Calculated properties

Within r2SCAN+rVV10 with PBEsol's Born charges and ε∞, Ga-doped BaTiO3 perovskite with 1 Ga on Ti sites and 1 interstitial hydrogen per 8 f.u. (lowest arrangement found, stress-free, space group P1, pseudocubic axes a ≤ b ≤ c, single domain at 0 K and fixed strain) (remark: this method missed its lab check; the cell is polar, so this may be a frozen ferroelectric's response) is found to have a smallest principal component of the static permittivity tensor of 29.0, an intermediate principal static dielectric constant of 44.4 and a static relative permittivity ε_r (maximum principal value) of 176.

a (110) superlattice of perovskite SrTiO3 and CaTiO3 (2 and 2 cation planes in turn, stress-free, space group P-1, pseudocubic axes a ≤ b, single domain at 0 K and fixed strain) was studied in PBEsol (remark: the same calculation in r2SCAN+rVV10 missed its lab check; a very soft mode makes the permittivity uncertain normal to the layers; functionals disagree over twofold along one direction; omits the quantum motion that keeps real SrTiO3 non-polar), where its smallest principal component of the static permittivity tensor equals 181, its intermediate principal static dielectric constant equals 840 and its static relative permittivity ε_r (maximum principal value) equals 2150.

Within r2SCAN+rVV10 with PBEsol's Born charges and ε∞, a rutile TiO2 supercell (16 formula units) containing 2 interstitial H plus 1 Zn substituting for Ti (lowest arrangement found, stress-free, space group P-1, the ideal rutile cell's axes a ≤ b, single domain at 0 K and fixed strain) (remark: this method missed its lab check; the rutile cell can't hold a distortion that may lower it; functionals disagree over twofold along one direction; functionals disagree on whether it's polar; undoped rutile TiO2 comes out much too soft) is found to have a smallest principal component of the static permittivity tensor of 109, an intermediate principal static dielectric constant of 153 and a static relative permittivity ε_r (maximum principal value) of 360.

Within r2SCAN+rVV10 with PBEsol's Born charges and ε∞, perovskite-type BaTiO3 co-doped on the Ti sublattice with 1 In and 1 Ta per 8 formula units (lowest arrangement found, stress-free, space group Cm, pseudocubic axes a ≤ b ≤ c, single domain at 0 K and fixed strain) (remark: this method missed its lab check; the cell is polar, so this may be a frozen ferroelectric's response) is found to have a smallest principal component of the static permittivity tensor of 24.8, an intermediate principal static dielectric constant of 57.6 and a static relative permittivity ε_r (maximum principal value) of 66.3.